Relaxed structures from a DFT study of interstitial N next to interstitial N in AlN (P63mc)

They can include metastable forms, forms that only their symmetry keeps from distorting, and reference structures, such as a clean host or a free molecule. Many lattices were held, and may come from another functional. Learned potentials proposed many of the starting structures, and made any amorphous part.

A supercell with the defect (36 Al and 38 N atoms, charge -1, net moment 1 μB), relaxed in r2SCAN:
74
Lattice="-7.7678 -2.6908 -4.9789 7.7678 2.6908 -4.9789 4.6607 -8.0725 4.9789" pbc="T T T"
N 0.218 -0.027 -9.093
N 1.653 -1.465 -8.189
N -1.658 -0.972 -7.973
N 0.936 -0.23 -7.984
Al -0.067 -1.891 -7.449
N -1.57 -4.48 -5.564
N 1.557 -4.481 -5.583
N 0.011 -1.808 -5.564
N 4.696 0.913 -5.556
N 4.661 -4.527 -5.542
N -3.118 -1.809 -5.535
N 3.128 -1.788 -5.55
Al 1.563 -6.275 -4.982
Al -3.133 -3.596 -4.971
Al 0.002 -3.609 -4.999
Al 3.115 -3.604 -4.976
Al -1.558 -0.901 -5.004
Al 1.559 -0.876 -5.005
Al 4.682 -0.876 -4.973
Al 4.664 -6.366 -4.879
Al 6.34 1.811 -4.929
N -4.611 -6.348 -3.06
N -1.546 -6.296 -3.054
N 1.563 -6.288 -3.078
N 7.778 -6.219 -3.056
N -3.091 -3.592 -3.067
N -0.001 -3.642 -3.13
N 6.204 -3.568 -3.062
N 3.053 -3.531 -3.092
N 7.718 -0.977 -3.09
N -1.571 -0.9 -3.118
N 1.526 -0.888 -3.115
N 4.635 -0.903 -3.08
N 4.576 -6.013 -2.944
Al -0.031 -1.84 -2.582
Al -3.084 -7.23 -2.452
Al 0.016 -7.178 -2.472
Al 3.144 -7.184 -2.489
Al -1.539 -4.5 -2.484
Al 1.555 -4.494 -2.495
Al 7.79 -4.416 -2.486
Al -3.103 -1.785 -2.468
Al 3.072 -1.768 -2.522
Al 6.179 -1.798 -2.481
Al 9.325 -1.79 -2.5
Al 4.595 0.871 -2.452
Al -4.541 -4.59 -2.435
Al 4.602 -4.314 -2.422
Al 6.164 -6.745 -2.313
N -0.047 -1.959 -0.758
N -1.459 -9.843 -0.693
N 0.009 -7.171 -0.573
N 3.118 -7.178 -0.584
N -1.574 -4.528 -0.592
N 1.567 -4.5 -0.591
N 7.761 -4.458 -0.588
N 10.827 -4.472 -0.633
N 3.12 -1.812 -0.646
N 6.241 -7.105 -0.503
N 4.657 -4.431 -0.536
Al 1.482 -0.997 -0.154
Al 0.002 -8.971 0.007
Al -1.57 -6.309 0.014
Al 1.566 -6.285 -0.005
Al 4.637 -6.241 0.022
Al 7.832 -6.245 0.032
Al -0.016 -3.643 -0.019
Al 3.096 -3.572 0.028
Al 6.216 -3.573 0.034
N 1.563 -6.264 1.881
N 4.647 -6.294 1.894
N 7.767 -6.261 1.899
Al 6.21 -7.163 2.442
Al 3.099 -7.185 2.485

A supercell with the defect (36 Al and 38 N atoms, charge -1, net moment 1 μB), relaxed in HSE06:
74
Lattice="-7.7678 -2.6908 -4.9789 7.7678 2.6908 -4.9789 4.6607 -8.0725 4.9789" pbc="T T T"
N 0.225 -0.028 -9.082
N 1.644 -1.454 -8.183
N -1.654 -0.974 -7.973
N 0.948 -0.226 -7.992
Al -0.07 -1.899 -7.45
N -1.571 -4.481 -5.564
N 1.557 -4.482 -5.583
N 0.01 -1.809 -5.564
N 4.695 0.913 -5.557
N 4.66 -4.527 -5.542
N -3.118 -1.808 -5.535
N 3.128 -1.788 -5.549
Al 1.564 -6.276 -4.981
Al -3.134 -3.596 -4.971
Al 0.002 -3.611 -4.998
Al 3.115 -3.604 -4.976
Al -1.559 -0.901 -5.005
Al 1.558 -0.876 -5.006
Al 4.681 -0.877 -4.973
Al 4.667 -6.367 -4.879
Al 6.338 1.808 -4.929
N -4.613 -6.345 -3.059
N -1.546 -6.296 -3.054
N 1.564 -6.289 -3.078
N 7.78 -6.217 -3.055
N -3.093 -3.591 -3.067
N -0.001 -3.643 -3.129
N 6.204 -3.569 -3.062
N 3.052 -3.53 -3.092
N 7.718 -0.981 -3.091
N -1.57 -0.9 -3.118
N 1.525 -0.888 -3.115
N 4.635 -0.904 -3.08
N 4.577 -6.012 -2.945
Al -0.032 -1.841 -2.583
Al -3.085 -7.229 -2.452
Al 0.017 -7.178 -2.472
Al 3.148 -7.186 -2.491
Al -1.54 -4.5 -2.484
Al 1.556 -4.495 -2.495
Al 7.791 -4.415 -2.487
Al -3.102 -1.784 -2.469
Al 3.071 -1.768 -2.523
Al 6.178 -1.8 -2.481
Al 9.325 -1.791 -2.5
Al 4.596 0.871 -2.452
Al -4.546 -4.587 -2.436
Al 4.6 -4.313 -2.422
Al 6.164 -6.74 -2.311
N -0.049 -1.958 -0.758
N -1.461 -9.845 -0.694
N 0.009 -7.171 -0.573
N 3.118 -7.179 -0.585
N -1.575 -4.528 -0.592
N 1.567 -4.501 -0.591
N 7.761 -4.458 -0.588
N 10.829 -4.475 -0.63
N 3.118 -1.812 -0.646
N 6.241 -7.104 -0.502
N 4.657 -4.431 -0.536
Al 1.48 -0.996 -0.16
Al 0 -8.971 0.006
Al -1.571 -6.31 0.014
Al 1.567 -6.286 -0.006
Al 4.636 -6.241 0.023
Al 7.833 -6.245 0.032
Al -0.016 -3.644 -0.02
Al 3.095 -3.571 0.028
Al 6.216 -3.574 0.033
N 1.565 -6.264 1.882
N 4.647 -6.293 1.895
N 7.769 -6.26 1.898
Al 6.211 -7.161 2.442
Al 3.1 -7.186 2.487

A supercell with the defect (36 Al and 38 N atoms, charge -1, net moment 1 μB), relaxed in PBEsol:
74
Lattice="-7.7678 -2.6908 -4.9789 7.7678 2.6908 -4.9789 4.6607 -8.0725 4.9789" pbc="T T T"
N 0.204 -0.027 -9.084
N 1.648 -1.453 -8.187
N -1.661 -0.983 -7.965
N 0.94 -0.225 -7.989
Al -0.076 -1.902 -7.447
N -1.572 -4.48 -5.563
N 1.558 -4.483 -5.584
N 0.012 -1.81 -5.561
N 4.701 0.915 -5.554
N 4.66 -4.529 -5.542
N -3.12 -1.811 -5.53
N 3.129 -1.787 -5.544
Al 1.565 -6.276 -4.981
Al -3.135 -3.597 -4.968
Al 0.003 -3.613 -5
Al 3.116 -3.605 -4.977
Al -1.559 -0.901 -5.01
Al 1.559 -0.875 -5.008
Al 4.684 -0.875 -4.972
Al 4.665 -6.363 -4.881
Al 6.341 1.807 -4.924
N -4.613 -6.342 -3.058
N -1.545 -6.296 -3.051
N 1.568 -6.293 -3.078
N 7.785 -6.219 -3.055
N -3.089 -3.59 -3.064
N 0.001 -3.648 -3.131
N 6.205 -3.57 -3.062
N 3.049 -3.529 -3.094
N 7.72 -0.983 -3.091
N -1.57 -0.9 -3.122
N 1.522 -0.887 -3.115
N 4.634 -0.906 -3.079
N 4.578 -6.007 -2.946
Al -0.033 -1.843 -2.59
Al -3.084 -7.229 -2.453
Al 0.019 -7.178 -2.47
Al 3.157 -7.193 -2.501
Al -1.538 -4.501 -2.482
Al 1.557 -4.498 -2.495
Al 7.793 -4.414 -2.488
Al -3.099 -1.784 -2.468
Al 3.068 -1.767 -2.524
Al 6.177 -1.8 -2.48
Al 9.327 -1.79 -2.501
Al -4.541 -4.584 -2.431
Al 4.6 -4.304 -2.417
Al 4.587 0.865 -2.446
Al 6.167 -6.733 -2.308
N -0.051 -1.96 -0.762
N -1.463 -9.844 -0.694
N 0.01 -7.172 -0.571
N 3.121 -7.18 -0.591
N -1.574 -4.53 -0.59
N 1.569 -4.501 -0.591
N 7.761 -4.458 -0.589
N 10.828 -4.475 -0.632
N 3.117 -1.809 -0.646
N 6.243 -7.104 -0.497
N 4.656 -4.428 -0.532
Al 1.476 -0.991 -0.168
Al 0 -8.971 0.01
Al -1.57 -6.311 0.015
Al 1.57 -6.287 -0.009
Al 4.635 -6.24 0.019
Al 7.836 -6.244 0.032
Al -0.014 -3.644 -0.019
Al 3.092 -3.567 0.03
Al 6.217 -3.573 0.035
N 1.567 -6.263 1.878
N 4.644 -6.292 1.892
N 7.766 -6.26 1.9
Al 6.206 -7.161 2.437
Al 3.099 -7.187 2.484

A supercell with the defect (36 Al and 38 N atoms, charge -1, net moment 1 μB), relaxed in RPBE:
74
Lattice="-7.7678 -2.6908 -4.9789 7.7678 2.6908 -4.9789 4.6607 -8.0725 4.9789" pbc="T T T"
N 0.207 -0.026 -9.08
N 1.655 -1.465 -8.188
N -1.665 -0.983 -7.967
N 0.942 -0.229 -7.974
Al -0.075 -1.901 -7.449
N -1.572 -4.48 -5.563
N 1.558 -4.482 -5.585
N 0.012 -1.81 -5.562
N 4.698 0.915 -5.556
N 4.661 -4.529 -5.542
N -3.12 -1.81 -5.53
N 3.129 -1.786 -5.544
Al 1.565 -6.275 -4.982
Al -3.135 -3.597 -4.968
Al 0.003 -3.612 -5
Al 3.116 -3.604 -4.978
Al -1.559 -0.901 -5.011
Al 1.558 -0.875 -5.009
Al 4.683 -0.875 -4.973
Al 4.665 -6.36 -4.881
Al 6.336 1.805 -4.927
N -4.609 -6.347 -3.058
N -1.544 -6.296 -3.051
N 1.568 -6.293 -3.078
N 7.784 -6.219 -3.056
N -3.089 -3.59 -3.064
N 0.001 -3.647 -3.131
N 6.206 -3.569 -3.063
N 3.048 -3.528 -3.094
N 7.719 -0.984 -3.092
N -1.571 -0.899 -3.122
N 1.521 -0.887 -3.116
N 4.633 -0.906 -3.08
N 4.576 -6.002 -2.945
Al -0.033 -1.842 -2.591
Al -3.081 -7.231 -2.453
Al 0.02 -7.178 -2.47
Al 3.156 -7.193 -2.502
Al -1.537 -4.5 -2.483
Al 1.557 -4.498 -2.495
Al 7.793 -4.413 -2.488
Al -3.1 -1.784 -2.469
Al 3.067 -1.766 -2.525
Al 6.176 -1.799 -2.48
Al 9.327 -1.79 -2.501
Al -4.536 -4.589 -2.429
Al 4.6 -4.3 -2.416
Al 4.585 0.864 -2.446
Al 6.166 -6.728 -2.308
N -0.053 -1.96 -0.762
N -1.462 -9.843 -0.695
N 0.01 -7.171 -0.572
N 3.121 -7.18 -0.591
N -1.575 -4.53 -0.59
N 1.569 -4.5 -0.591
N 7.761 -4.457 -0.589
N 10.828 -4.475 -0.633
N 3.118 -1.809 -0.646
N 6.243 -7.104 -0.496
N 4.657 -4.428 -0.531
Al 1.477 -0.992 -0.164
Al 0 -8.97 0.009
Al -1.57 -6.311 0.014
Al 1.57 -6.287 -0.01
Al 4.635 -6.239 0.019
Al 7.836 -6.243 0.032
Al -0.015 -3.645 -0.02
Al 3.093 -3.567 0.031
Al 6.218 -3.572 0.035
N 1.568 -6.263 1.878
N 4.644 -6.293 1.892
N 7.765 -6.26 1.9
Al 6.206 -7.161 2.436
Al 3.099 -7.187 2.484
